Crystal & Space group & Theory & Result \\
\hline
La4CoGe & C2/c & r2SCAN & field gradient Vzz (Co) -8.66 ×10²¹ V/m²; field gradient's asymmetry (Co) 0.87; quadrupole coupling size (Co) 88.0 MHz; highest NQR line (Co) 17.3 MHz; field gradient Vzz (Ge) 6.60 ×10²¹ V/m²; field gradient's asymmetry (Ge) 0.35 \\
monoclinic IrNiSe$_4$ & C2/m & r²SCAN+rVV10 & field gradient Vzz (Ir) 9.59 ×10²¹ V/m²; field gradient's asymmetry (Ir) 0.37 \\
tetragonal CuPtNiTa & I$\bar{4}$m2 & r2SCAN & field gradient Vzz (Ta) 0.86 ×10²¹ V/m²; quadrupole coupling size (Ta) 66.2 MHz; highest NQR line (Ta) 14.2 MHz \\
cubic MnBa$_2$PoO$_6$ & Fm$\bar{3}$m & r²SCAN+U & field gradient Vzz (Ba) 0.009 ×10²¹ V/m²; field gradient's asymmetry (Ba) 0.00; quadrupole coupling size (Ba) 0.052 MHz; highest NQR line (Ba) 0.026 MHz; field gradient Vzz (Mn) -0.116 ×10²¹ V/m² \\
rhombohedral Au$_6$PtBa$_{12}$ & R$\bar{3}$ & r2SCAN & field gradient Vzz (Pt) -9.62 ×10²¹ V/m²; field gradient's asymmetry (Pt) 0.00; field gradient Vzz (Au) -14.0 ×10²¹ V/m²; field gradient's asymmetry (Au) 0.71; quadrupole coupling size (Au) 185 MHz; highest NQR line (Au) 99.8 MHz \\
tetragonal Au$_2$PdNb & P4/mmm & r2SCAN & field gradient Vzz (Au) -11.3 ×10²¹ V/m²; field gradient's asymmetry (Au) 0.00; quadrupole coupling size (Au) 149 MHz; highest NQR line (Au) 74.4 MHz \\
cubic InPtY$_4$ & F$\bar{4}$3m & r2SCAN & field gradient Vzz (Pt) 40.2 ×10²¹ V/m²; field gradient's asymmetry (Pt) 0.00 \\
hexagonal AuPtSr$_2$P$_2$ & P$\bar{6}$m2 & r2SCAN & field gradient Vzz (Au) 49.6 ×10²¹ V/m²; field gradient's asymmetry (Au) 0.00 \\
Zr4Co3Ir & Pmmm & r2SCAN & field gradient Vzz (Ir) 15.3 ×10²¹ V/m²; field gradient's asymmetry (Ir) 0.28; quadrupole coupling size (Ir) 303 MHz; highest NQR line (Ir) 153 MHz \\
V2PtC & P63/mmc & r2SCAN & field gradient Vzz (Pt) -3.45 ×10²¹ V/m²; field gradient's asymmetry (Pt) 0.00 \\
monoclinic HfHg$_3$S$_2$Cl$_6$ & P2$_1$/c & r²SCAN+rVV10 & field gradient Vzz (Hf) 4.53 ×10²¹ V/m²; quadrupole coupling size (Hf) 369 MHz; highest NQR line (Hf) 78.0 MHz \\
rhombohedral IrSr$_2$Si & R3m & r²SCAN+rVV10 & field gradient Vzz (Ir) 20.5 ×10²¹ V/m²; field gradient's asymmetry (Ir) 0.00; quadrupole coupling size (Ir) 405 MHz; highest NQR line (Ir) 202 MHz \\
tetragonal Ir$_4$CoCr$_3$ & I4/mmm & r2SCAN & field gradient Vzz (Co) -1.82 ×10²¹ V/m²; quadrupole coupling size (Co) 18.5 MHz; highest NQR line (Co) 3.96 MHz; field gradient Vzz (Ir) 9.29 ×10²¹ V/m²; field gradient's asymmetry (Ir) 0.01 \\
orthorhombic Cd$_2$HgO$_3$ & Imm2 & r2SCAN & field gradient Vzz (Hg) 3.32 ×10²¹ V/m²; field gradient's asymmetry (Hg) 0.01; quadrupole coupling size (Hg) 31.1 MHz; highest NQR line (Hg) 15.5 MHz \\
MgTi2Pt2 & P4/mbm & r2SCAN & field gradient Vzz (Pt) 18.2 ×10²¹ V/m²; field gradient's asymmetry (Pt) 0.47 \\
tetragonal Au$_2$NpSi$_2$ & I4/mmm & r2SCAN & field gradient Vzz (Au) -13.5 ×10²¹ V/m²; field gradient's asymmetry (Au) 0.09; quadrupole coupling size (Au) 179 MHz; highest NQR line (Au) 89.7 MHz; field gradient Vzz (Si) 0.84 ×10²¹ V/m²; field gradient's asymmetry (Si) 0.08 \\
monoclinic IrMg$_2$Si$_2$ & C2/m & r2SCAN & field gradient Vzz (Ir) -18.8 ×10²¹ V/m²; field gradient's asymmetry (Ir) 0.07; quadrupole coupling size (Ir) 372 MHz; highest NQR line (Ir) 186 MHz \\
Ta3V3Ir2 & R32 & r2SCAN & field gradient Vzz (Ir) 0.44 ×10²¹ V/m²; field gradient's asymmetry (Ir) 0.00; quadrupole coupling size (Ir) 8.73 MHz; highest NQR line (Ir) 4.36 MHz \\
hexagonal Pt$_8$SrBaB$_2$ & P6/mmm & r2SCAN & field gradient Vzz (B) -0.25 ×10²¹ V/m²; quadrupole coupling size (B) 0.242 MHz; highest NQR line (B) 0.121 MHz \\
Co2Rh4Ir3 & C2/m & r2SCAN & field gradient Vzz (Co) 1.80 ×10²¹ V/m²; field gradient's asymmetry (Co) 0.98; quadrupole coupling size (Co) 18.3 MHz \\
rhombohedral Sn$_2$SeS & R$\bar{3}$m & r²SCAN+rVV10 & field gradient Vzz (Sn) -0.08 ×10²¹ V/m²; field gradient's asymmetry (Sn) 0.00 \\
tetragonal Pt$_2$RhNi & P4/mmm & r2SCAN & field gradient Vzz (Pt) 1.90 ×10²¹ V/m²; field gradient's asymmetry (Pt) 0.00 \\
hexagonal AuEuP & P6$_3$/mmc & r2SCAN & field gradient Vzz (Au) 45.0 ×10²¹ V/m²; field gradient's asymmetry (Au) 0.00 \\
rhombohedral CrHgBr$_3$ & R$\bar{3}$ & r²SCAN+U+rVV10 & field gradient Vzz (Hg) 0.90 ×10²¹ V/m²; field gradient's asymmetry (Hg) 0.00; quadrupole coupling size (Hg) 8.40 MHz; highest NQR line (Hg) 4.20 MHz \\